ωB97X-D3(BJ) predicts that the transition state of the gas-phase ligand exchange Ir(acac)(CO)2 + SiH2Cl2 → IrCl(CO)2 + SiH2ClOC(CH3)(CHC(CH3)(O)) (singlet path, step 2 of 2; acac: acetylacetonate) has a r_Ir–O (bond cleaved in the reaction) of 2.10 Å, a Mayer bond order of the Ir–O bond broken in the reaction of 0.34, a r_Si–Cl (bond cleaved in the reaction) of 2.32 Å, a Mayer bond order of the Si–Cl bond broken in the reaction of 0.67, an Ir-Cl bond distance (bond that forms during the reaction) of 2.40 Å and a Mayer bond order (MBO) of the Ir–Cl bond created during the reaction of 0.49.
HSE06 (partly with r2SCAN force constants) + T-matrix and Boltzmann transport gives As_O in wurtzite beryllium monoxide [P6_3mc] (charge state -1, free-carrier scattering neglected, defect concentration 1 × 10²⁰ cm⁻³) (remark: the same calculation in r2SCAN missed its lab check on dopants that give free carriers; the defect's scattering is probably a little low; the change in the bonds probably reaches beyond the atoms calculated) an average phonon-defect scattering rate at 3 THz of 6.2 ns⁻¹, an average phonon-defect scattering rate at 4 THz of 48 ns⁻¹, an average phonon-defect scattering rate at 6 THz of 340 ns⁻¹, an average phonon-defect scattering rate at 8 THz of 120 ns⁻¹, an average phonon-defect scattering rate at 12 THz of 150 ns⁻¹ and an average phonon-defect scattering rate at 16 THz of 160 ns⁻¹.
HSE06 on r2SCAN geometries predicts that an In atom (bonded to 5 O; to 6 O without the defect; 2.49 Å from the defect) at an O vacancy (charge +2; the missing O was bonded to 4 In; nearest metals In at 2.3 Å, In at 2.4 Å, In at 2.5 Å, In at 2.6 Å and In at 3.6 Å) in amorphous In-Ga-Zn oxide (In:Ga:Zn = 3:1:1) (remark: such values missed their lab check, which had only other elements; a learned potential made the glass) has a quadrupole coupling constant C_Q of ¹¹⁵In of 249 MHz.
r2SCAN predicts that cubic nickel monoaluminide [Pm-3m] (uniaxial strain ⊥ (111), zero transverse strain) has a Cauchy stress at 1.2% tensile strain of 4.03 GPa, a Cauchy stress at 3% tensile strain of 9.28 GPa, a Cauchy stress at 6% tensile strain of 16.3 GPa, a Cauchy stress at 9% tensile strain of 21.3 GPa and a Cauchy stress at 12% tensile strain of 25.0 GPa.
DD-PBE0 on HSE06 geometries predicts that the Al_Si-O_i complex in β-trisilicon tetranitride (charge +1, spin 1, about C1 symmetry, nucleus: O with 1 N at 1.45 Å and 1 Al at 1.92 Å, part of the defect, 3.63 Å from the atom with the most spin) (remark: the sign means little, as η is near 1) has a ¹⁷O CQ of -14.3 MHz.
PBE0-D3(BJ)//ωB97X-D3(BJ) predicts that dissociative electron attachment to gas-phase CH2ClI yielding H⁻ and CHClI (remark: not checked against measurements) has a reaction threshold energy from thermochemistry at 0 K of 3.32 eV.
HSE06 gives N_i diffusion in rhombohedral lanthanum aluminium oxide (path: the lowest for long-range travel, charge -1) (remark: not checked against measurements) an E_mig of 1.39 eV.
r2SCAN+rVV10//rev-vdW-DF2 predicts that the dissociation of adsorbed SiFN(CH3)2 into adsorbed N(CH3)2 and SiF on Si-terminated C49 TiSi2(021) (lattice parameters a < c < b) (remark: the same calculation in rev-vdW-DF2 missed its lab check) has a reaction barrier measured from the adsorbed reactant of 0.28 eV.